Calculated properties

Compound	Symmetry	Case	Theory	Remark	Result
Cs₄IrSO₃	Cm	-	r²SCAN	doubtful: the cell and its end members may not have kept one structure	Cs₄IrO₄–Cs₄IrS₄ mixing energy (C2/m endmembers as reference) 25.50 meV per atom
LaRhGeO (100) surface	P4/nmm	film 6.2 angstroms in thickness	HSE	-	density of states within about 0.2 eV of the Fermi energy 0.184 states/eV per atom